bilayer WSSe with the S–S interface (Se–W–S/S–W–Se) and AbA BcB stacking (stacking sequence read from the bottom up, capital letters denote anions) was studied in rev-vdW-DF2 (remark: not checked against measurements), where its valence band maximum with respect to the top-surface vacuum level equals -4.779 eV and its conduction band minimum relative to the top vacuum level equals -3.684 eV. the aqueous hydrolysis of the silicon model compound SiH2(OH)-SiH3 at the Si-Si bond (3 additional explicit water molecules, pure water, associative pathway, not the lowest one found) was studied in PBE0-D3(BJ)/SMD//B3LYP-D4 (remark: this method missed its lab check), where its ΔG‡ at 25 °C (maximum rise in G from the reactants or any prior minimum) equals 104.0 kJ/mol. HCl(ads) on bare α-phase Al2O3(0001) (coverage 0.73 per nm², reacted: split into Cl (on Al) and H (on O), 1 Cl-H bond opened) was studied in r²SCAN+rVV10, where its nonlocal correlation contribution to the adsorption energy (dispersion) equals -0.11 eV. Interstitial Mn in diamond-cubic Ge (Fd-3m) was studied in r²SCAN with HSE06 band edges (remark: a lower state may be missing; a charge may not be stable; this method missed its lab check), where its most positive thermodynamically stable charge state equals 2 e. dissociation of adsorbed CH2CCHCCH2 into CH2CCHCCH* and H* on Al-terminated RuAl(100) was studied in harmonic transition-state theory on RPBE//rev-vdW-DF2, where its log10 of the forward rate constant in s⁻¹ at 200 °C equals -1.2, its log10 of the forward rate constant in s⁻¹ at 300 °C equals 1.1, its log10 of the forward rate constant in s⁻¹ at 400 °C equals 2.8 and its base-10 logarithm of the per-site reverse rate constant in s⁻¹ at 300 °C and unit coverages equals 5.9. Within rev-vdW-DF2, an ordered monolayer of the phosphonic acid C8H19O3P (R-PO(OH)2 → RPO3H* + ½ H2, R = octyl) on clean Ta(110) (coverage 5.21 molecules nm⁻², 2 per surface cell) (remark: this kind of calculation missed its lab check; such changes were mostly too negative) is found to have a ΔΦ of -2.63 eV. Within r²SCAN + transition-state theory with a kT/h prefactor, an O vacancy near the interface of amorphous Al2O3 on amorphous InGaZnO4 (2.0 Å into the amorphous Al2O3 from interface 2, total charge +2, reaction: H in the O vacancy + H on a nearby anion → the vacancy + H2) (remark: one path at one site in one model; may include a change elsewhere in the stack; an end point may not be fully relaxed; not checked against measurements) is found to have a zero-point-corrected log10 of the reverse reaction rate in s⁻¹ at 125 °C of 2.8 and a zero-point-corrected log10 of the reverse reaction rate in s⁻¹ at 400 °C of 7.2. cyclo[CH2CH2CH2CH2CH2](ads) on Cu(111) was studied in rev-vdW-DF2, where its adsorption-induced change in zero-point energy equals -0.03 eV, its net charge of the adsorbed species by Bader analysis equals -0.04 e, its work-function difference between the surface with and without the adsorbate, one adsorbate per 0.9 nm² equals -0.44 eV and its maximum harmonic vibrational wavenumber of the adsorbate equals 2992 cm⁻¹. An ordered monolayer of the thiol C11H24S (R-SH → RS* + H*, R = undecyl, H* on a surface anion) on bare monoclinic HfO2(001) (3.79 molecules per nm², 1 per cell) was studied in optB88-vdW on rev-vdW-DF2 geometries (remark: this kind of calculation missed its lab check; such changes were mostly too negative), where its work function shift ΔΦ on coating (vacuum-level step, excluding band bending) equals -1.28 eV. Within RPBE, a regular In-O bond near the interface of amorphous SiO2 on amorphous InGaZnO4 (model 2) (0.4 Å into the amorphous SiO2 from interface 1, total charge 0, reaction: In-O + HF → In-F + H-O) (remark: one path at one site in one model; the bonds that change differ from those named; no saddle lies above both ends; not checked against measurements) is found to have a transition-state energy, E_TS, with the bare neutral site and HF in the gas phase as the energy zero of 1.66 eV. Within r²SCAN+rVV10, 3-layer MoS2 with AbA CaC AcA stacking (stacking sequence read from the bottom up, capital letters denote anions) (remark: not checked against measurements) is found to have an interlayer binding energy per unit area per interface of 22.01 meV Å⁻², a change in electrostatic potential from the bottom vacuum to the top vacuum of 55.5 mV and an out-of-plane 2D polarisation (positive upwards) of 0.491 pC/m. Within r²SCAN on r²SCAN+rVV10 geometries, an N atom (bonded to 2 C and Ta; one of 3 alike) of intact adsorbed Ta(NMe2)5 on bare Si(100), with buckled dimers (p(2×2)) (coverage 0.85 per nm²) (remark: partly dissociated, with a bond stretched by over 18%; at best metastable, as a reacted form is lower) is found to have a net Bader charge of the nitrogen atom in the ground state of -1.25 e and a spread of the N 1s initial-state shifts across like atoms (highest minus lowest) of 0.34 eV. An F atom (bonded to Mo; 2.1 Å above the adsorbate-free surface's top heavy atom) of intact adsorbed MoF6 on bare cubic TaN(100), distorted (coverage 0.65 per nm²) was studied in PBEsol ΔSCF on r²SCAN+rVV10 geometries (remark: not checked against measurements; the thin slab distorts; the surface is metastable, as it has a lower form; the slab is probably too thin, so it may be 0.4 eV off; at best metastable, as a reacted form is lower), where its F 1s binding energy shift relative to F bonded to Mo in gas-phase MoF6 (work function of the adsorbate-free surface added) equals -6.10 eV. Within DFT (r2SCAN), a Ga atom (bonded to 5 O; 3.97 Å from the defect) at an O vacancy (charge +2; the missing O was bonded to 3 Ga; nearest metals Ga at 2.1 Å, Ga at 2.1 Å, Ga at 2.3 Å, Ga at 2.7 Å and Ga at 3.1 Å) in amorphous Ga2O3 (remark: not checked against measurements; a learned potential made the glass; without the cell's charged background, about 0.2 eV higher per unit of positive charge; with the core hole its sign may differ) is found to have a ΔE_B(Ga 1s, initial state) with respect to the pristine-film Ga average of 0.51 eV and a Ga 1s binding energy shift without final-state effects, relative to the same atom in the absence of the defect of -0.03 eV. Within HISS, a vacancy of O next to interstitial H in bixbyite In2O3 (Ia-3) (net spin 0 μB at charge +3 and 1 μB at charge +2) (remark: one charge is never the lowest (negative U); the pair isn't bound at some charges; such values missed their lab check) is found to have a vertical optical transition energy for electron ionization at q = +2 of 1.37 eV. A substitutional Cl impurity at the Pt site in PtAl2 (Fm-3m) was studied in RPBE (remark: not checked against measurements), where its formation energy relative to the most stable Cl site in the extreme Pt-rich limit, where a native defect has zero formation energy equals 0.00 eV, its formation energy relative to the most stable Cl site in the extreme Al-rich limit, where a native defect has zero formation energy equals 0.00 eV and its E_f − E_f,min for Cl sites at mid-range chemical potentials equals 0.00 eV. Within ωB97M-V/C-PCM//B3LYP-D4, the aqueous hydrolysis of the silicon model compound Si(SiH3)2(OH)-SiH3 at the Si-Si bond (1 further explicit water, in pure water, direct path with no adduct) (remark: this method missed its lab check) is found to have a ΔG‡ at 25 °C (maximum rise in G from the reactants or any prior minimum) of 133.8 kJ/mol and a log10 of the Eyring rate constant per bond (s⁻¹) in pure water at 25 °C of -10.6. Within HSE06 on r²SCAN geometries, an O atom (bonded to 3 Ga; 2.00 Å from the defect) at interstitial H (charge +1; as a hydroxyl; nearest metals In at 2.6 Å, Ga at 2.6 Å, In at 2.7 Å, Ga at 2.8 Å and In at 2.8 Å) in amorphous mixed oxide of indium, gallium and zinc in the atomic proportions 2:1:1 (remark: such values missed their lab check; a learned potential made the glass; the sign means little, as η is near 1) is found to have a ¹⁷O C_Q of 4.22 MHz. Li2Pd3B (P4332) (DFT-r2SCAN optimised crystal structure) was studied in DFT (r2SCAN), where its ρ₀ × λ, isotropic constant electron mean free path equals 23.0 ×10⁻¹⁶ Ω m². The reaction EtSH → SEt* + H* (by S-H scission; EtSH = ethanethiol) on clean W(110) (1.13 nm² surface unit cell, gas-phase pressure of 10 Pa) was studied in transition-state theory on optB88-vdW//r²SCAN+rVV10 (remark: r2SCAN+rVV10 missed its lab check on sticking probabilities; an upper limit; no saddle was found), where its lg of the reactive collision probability at the surface at 250 °C equals 0.0. Within DFT-PBEsol, La-doped wurtzite GaN with La on 33.3% of cation sites ((0001) film, -2% biaxial strain, one Ga32La16N48 SQS) (remark: not checked against measurements; functionals disagree widely) is found to have a thickness coupling coefficient kt² of 0.2 %. Within RPBE//rev-vdW-DF2, adsorbed CH3 on Si-terminated NbSi2(10-12) (remark: the same calculation in rev-vdW-DF2 missed its lab check on binding energies) is found to have a harmonic ΔG_ads at 200 °C, 10 Pa of -0.76 eV, a harmonic ΔG_ads at 300 °C, 10 Pa of -0.51 eV and a harmonic ΔG_ads at 400 °C, 10 Pa of -0.26 eV. A surface Ti atom (bonded to 5 N, and to Cl of the adsorbate; 0.1 Å below the adsorbate-free surface's top heavy atom; one of 3 alike) beside reacted SiCl4 (split into Cl3Si (on Ti) and Cl (on Ti)) on clean TiN(100) (surface concentration Γ = 0.86 nm⁻²) was studied in r²SCAN+rVV10 (remark: other products may be lower), where its min. Ti-N bond distance equals 2.06 Å, its maximum Ti–N bond length equals 2.13 Å and its Ti–Cl(ads) bond length equals 2.68 Å. The reaction O-H* + Ru(EtCp)2 → O-Ru(EtCp)* + EtCpH (Ru(EtCp)2 = bis(ethylcyclopentadienyl)ruthenium) at a full inhibitor layer of butanethiol (bound by BuSH + OH* → C4H9S* + H2O; 3.0 per nm²), less one molecule per cell, on hydroxylated m-ZrO2(-111), bridging OH coverage 4.5 nm⁻² (1.33 nm² surface unit cell, gas-phase pressure of 10 Pa) was studied in transition-state theory on optB88-vdW//r²SCAN+rVV10 (remark: not checked against measurements; from a constrained structure, not a true saddle; other bonds change too; with estimated vibrations), where its log10(r_net / s⁻¹) per site at 150 °C, competing reactions neglected equals -16.4, its log10(r_net / s⁻¹) per site at 250 °C, competing reactions neglected equals -13.1 and its log10(r_net / s⁻¹) per site at 350 °C, competing reactions neglected equals -11.2. Within scalar-relativistic r²SCAN, an isolated pair of neutral B and S atoms (lowest electronic state found, head-on collision, by centre-of-mass energy) (remark: not checked against measurements) is found to have a minimum approach distance at an energy of 1 eV of 1.209 Å, a minimum approach distance at an energy of 3 eV of 1.172 Å, a minimum approach distance at an energy of 10 eV of 1.080 Å, a minimum approach distance at an energy of 30 eV of 0.929 Å, a minimum approach distance at an energy of 100 eV of 0.679 Å and a minimum approach distance at an energy of 300 eV of 0.4602 Å. the reaction CH3O* → CH3* + O* on Ni/Si-terminated NiSi(111) was studied in harmonic transition-state theory on r²SCAN+rVV10//rev-vdW-DF2 (remark: the same calculation in rev-vdW-DF2 missed its lab check on barriers), where its log10 of the forward rate constant in s⁻¹ at 200 °C equals -2.1, its log10 of the forward rate constant in s⁻¹ at 300 °C equals 0.7, its log10 of the forward rate constant in s⁻¹ at 400 °C equals 2.6 and its base-10 logarithm of the per-site reverse rate constant in s⁻¹ at 300 °C and unit coverages equals -13.0. An O atom (bonded to 2 In and 2 Zn; 2.95 Å from the defect) at interstitial H (charge +1; as a hydroxyl; nearest metals Ga at 2.4 Å, Zn at 2.5 Å, Zn at 2.7 Å, Zn at 2.8 Å and Ga at 3.0 Å) in InGaZnO4 in the amorphous phase was studied in LAK on r²SCAN geometries (remark: such values missed their lab check; a learned potential made the glass), where its ¹⁷O C_Q equals 3.04 MHz. magnesium and niobium co-doped GaN, rocksalt phase, at 16.7% and 8.33% of the cation sites, respectively (cell and ions relaxed to zero stress, single Ga36Mg8Nb4N48 SQS cell) was studied in DFT (r2SCAN) (remark: not checked against measurements), where its unit-cell dimension a equals 4.269 Å. Within DFT (r2SCAN), a Si antisite on the C site paired with interstitial C in 4H-SiC (4H polytype, charge 0, C1 symmetry, atom: the defect's C, with 1 C and 3 Si as neighbours) is found to have an Einstein frequency along the stiffest axis (all other atoms fixed) of 1103 cm⁻¹, a single-atom vibrational frequency along the axis of intermediate stiffness with all other atoms frozen of 781 cm⁻¹ and a ν̃_E (softest axis, all other atoms fixed) of 210 cm⁻¹. Within hybrid DFT (HSE06), interstitial Li in B-Nb2O5 (C2/c) is found to have a nearest-neighbour Li–O distance, charge state +1 of 1.94 Å and a nearest-neighbour Li–O distance, charge state 0 of 1.94 Å. Within HSE06 on r²SCAN+rVV10 geometries, layered hexagonal (held flat) AlN with Sc on 33.3% of the cation sites, with the dopants filling adjacent basal planes in turn (stress-free, Al32Sc16N48 cell) (remark: not checked against measurements) is found to have a ΔE_VBM with respect to the wurtzite phase (aligned at anion sites) of 1.01 eV and a conduction band minimum relative to that of the wurtzite phase, anion-aligned of -0.01 eV. N on O's site in amorphous Ga-Zn oxide (Ga:Zn = 1:5) (at an O site originally bonded to Zn at 1.89 Å, Zn at 1.94 Å, Zn at 1.96 Å, Zn at 2.19 Å) was studied in hybrid DFT (HSE06) (remark: a learned potential made the glass; not checked against measurements, and a related check on crystals missed; a single hole may be bound too weakly; one site in one model), where its effective U of the defect equals -0.01 eV.